W₂NbTaS₄Se₄ (Pm), SL with (m, n) = (1, 1) / r2SCAN+D3(BJ) / enthalpy of formation -0.9 eV per atom
PdPtTe₂SeS (Pm), SL with (m, n) = (2, 2) / optB88-vdW / enthalpy of formation -0.3 eV per atom
Ni₂CoFeMn (Pm), SL with (m, n) = (1, 1) / DFT (r2SCAN) / magnetic moment per atom 1.9 μB/atom
ZnHgSeS (P3m1), SL with (m, n) = (3, 3) / PBEsol+D3 / calculated band gap Eg 0.0 eV
Y2Nb2N4SeS (P-6m2), 1 + 1 superlattice / DFT-PBEsol / volume per atom 15 Å3/atom
NiCoFe₂B₄ (Pmc2₁), SL with (m, n) = (2, 2) / DFT-PBEsol / magnetic moment per atom 0.2 μB/atom
MnFeCo2Pd2Ni2 (Pmmm), 2 + 2 superlattice / DFT-PBEsol / mass density 9.777 g cm⁻³ / nearest-neighbor distance averaged over all atoms 2.536 Å / lattice constant a 3.584 Å / b 3.590 Å / c lattice constant 14.75 Å / mean interatomic distance between iron and its 12 nearest neighbouring atoms 2.553 Å
MgIrY (Imma) / DFT-PBEsol / near-Fermi-level density of states (DOS, window half-width ≈ 0.4 eV) 0.584 states/eV per atom
Fe₂SbSe (P-6m2) / MACE-MPA-0 (machine-learned potential) / volume per atom 16 Å3/atom
EuCd2SbAs (P-3m1), 2 + 2 superlattice / DFT-PBE / volume per atom 28 Å3/atom
HfZrCN (C2/m), 1 + 1 superlattice / DFT (r2SCAN) / enthalpy of formation -1.6 eV per atom
InAlAg₂Te₄ (P222₁), SL with (m, n) = (2, 2) / MACE-MPA-0 (machine-learned potential) / B0 37 GPa
Al₂GeI₂, freestanding sheet, bilayer, parallel stacking, I over Ge / PBE+D3(BJ) / calculated band gap Eg 0.0 eV
LuYO₃ (P3m1), SL with (m, n) = (3, 3) / mBJ / hole effective mass (harmonic mean over directions) 1.216 m_0
ordered Cd₀.₅Zn₀.₅O (P3m1) / DFT (r2SCAN) / calculated band gap Eg 0.4 eV
YNbO4 (I-4m2) / DFT-PBEsol (remark: doubtful) / conduction-band effective mass 0.45 m_0